With SevenNet-l3i5 (machine-learned potential), we obtain for Mg<sub>3</sub>ZnO<sub>4</sub> [Cm] an atomic volume of 12.3 Å³ per atom.
Calculations on Zr2PtCu [P4/mmm] with EAM (force field) yield an atomic volume of 18.0 Å³ per atom.